Simulation summary

According to PBEsol+DMFT, rhombohedral AlCoIrTa in R3m, no. 160 has a largest lasting moment of a d shell in the paramagnet of 1.630 μB and a largest instantaneous moment of a d shell of 1.903 μB.

At the PBEsol+DMFT level, a neutral vacancy on the Ta sublattice in triclinic NbTa2Hf3C6 in P-1, no. 2 (24-atom supercell) shows a largest lasting moment of a d shell in the paramagnet of 0.056 μB and a largest instantaneous moment of a d shell of 1.636 μB.

According to PBEsol+DMFT, FeNi2Pt4 in Immm has a largest lasting moment of a d shell in the paramagnet of 2.739 μB and a largest instantaneous moment of a d shell of 2.924 μB.

According to PBEsol+DMFT, the (010) surface of VAlO3 in P21/m (12.2 Å film) (remark: not the ground state) has a largest lasting moment of a d shell in the paramagnet of 1.973 μB and a largest instantaneous moment of a d shell of 2.158 μB.

According to PBEsol+DMFT, orthorhombic TiBr2I in Cmcm, no. 63 has a largest lasting moment of a d shell in the paramagnet of 0.644 μB and a largest instantaneous moment of a d shell of 1.487 μB.

According to PBEsol+DMFT, a (100) film of RhPdAs (about 8 Å thick (on the ordered crystal's own axes)) has a largest lasting moment of a d shell in the paramagnet of 0.079 μB, a largest instantaneous moment of a d shell of 1.209 μB and a mass enhancement of the quasiparticles of 1.132.

At the PBEsol+DMFT level, Ga substituting for Al (8-fold site) in tetragonal Al2Co2Ir2MnHf in P-4m2, no. 115 (site fraction 1/8) shows a largest lasting moment of a d shell in the paramagnet of 3.481 μB and a largest instantaneous moment of a d shell of 3.659 μB.

At the PBEsol+DMFT level, a free-standing 2D crystal of monoclinic SnVSe4 in C2/m, no. 12 (2-layer-thick film) shows a largest lasting moment of a d shell in the paramagnet of 0.911 μB, a largest instantaneous moment of a d shell of 1.997 μB and a mass enhancement of the quasiparticles of 1.814.

At the PBEsol+DMFT level, trigonal MoHf2Ba3O9 in P-3m1, no. 164 shows a largest lasting moment of a d shell in the paramagnet of 1.738 μB and a largest instantaneous moment of a d shell of 2.122 μB.

At the PBEsol+DMFT level, Se substituting for S in KCrS2O8 in P-3 (1 in 6) shows a largest lasting moment of a d shell in the paramagnet of 2.930 μB and a largest instantaneous moment of a d shell of 3.064 μB.

At the PBEsol+DMFT level, the tetragonal In2Ir3V(101) surface in P4/mmm, no. 123 (slab thickness = 5.6 Å) shows a largest lasting moment of a d shell in the paramagnet of 0.185 μB, a largest instantaneous moment of a d shell of 1.816 μB and a mass enhancement of the quasiparticles of 1.067.

According to PBEsol+DMFT, neutral interstitial H in monoclinic MnS2 in Pm, no. 6 (24-atom supercell) has a largest lasting moment of a d shell in the paramagnet of 2.808 μB and a largest instantaneous moment of a d shell of 3.107 μB.

At the PBEsol+DMFT level, the tetragonal CoFe6(001) surface in I4/mmm, no. 139 (slab thickness = 9.8 Å) shows a largest lasting moment of a d shell in the paramagnet of 2.616 μB and a largest instantaneous moment of a d shell of 2.818 μB.

At the PBEsol+DMFT level, Ir substituting for Sr in infinite-layer CuSrO2 (site fraction 1/8) shows a largest lasting moment of a d shell in the paramagnet of 0.047 μB and a largest instantaneous moment of a d shell of 0.579 μB.

At the PBEsol+DMFT level, C38-type AlMnGe shows a largest lasting moment of a d shell in the paramagnet of 2.116 μB and a largest instantaneous moment of a d shell of 2.690 μB.

At the PBEsol+DMFT level, Mo substituting for Mn (site 1 of 2) in tetragonal NiMn3 in I4/mmm, no. 139 (site fraction 1/24) shows a largest lasting moment of a d shell in the paramagnet of 1.127 μB and a largest instantaneous moment of a d shell of 2.339 μB.

According to PBEsol+DMFT, tetragonal Al4FeMn in P4/mmm, no. 123 has a largest lasting moment of a d shell in the paramagnet of 1.048 μB, a largest instantaneous moment of a d shell of 2.086 μB and a mass enhancement of the quasiparticles of 2.203.

According to PBEsol+DMFT, rhombohedral NiLa2Ba2Te2O12 in R-3, no. 148 has a largest lasting moment of a d shell in the paramagnet of 1.859 μB and a largest instantaneous moment of a d shell of 1.900 μB.

According to PBEsol+DMFT, tetragonal AuRhBa2N in P4/mmm, no. 123 has a largest lasting moment of a d shell in the paramagnet of 0.050 μB, a largest instantaneous moment of a d shell of 1.127 μB and a mass enhancement of the quasiparticles of 1.040.

At the PBEsol+DMFT level, a neutral Mn vacancy in MnHgSe2 in P63/mmc (32-atom cell) shows a largest lasting moment of a d shell in the paramagnet of 3.132 μB and a largest instantaneous moment of a d shell of 3.372 μB.

According to PBEsol+DMFT, PbBi3Fe3TiO12 in P1 (remark: not the ground state) has a largest lasting moment of a d shell in the paramagnet of 4.691 μB and a largest instantaneous moment of a d shell of 4.720 μB.

According to PBEsol+DMFT, tetragonal Al4CuNiPtCo in I4mm, no. 107 has a largest lasting moment of a d shell in the paramagnet of 0.604 μB, a largest instantaneous moment of a d shell of 1.420 μB and a mass enhancement of the quasiparticles of 1.780.

At the PBEsol+DMFT level, Lu substituting for Ti in B2 CoTi (site fraction 1/16) shows a largest lasting moment of a d shell in the paramagnet of 0.516 μB and a largest instantaneous moment of a d shell of 1.624 μB.

According to PBEsol+DMFT, MnCoZn2 in P4mm has a largest lasting moment of a d shell in the paramagnet of 3.019 μB and a largest instantaneous moment of a d shell of 3.305 μB.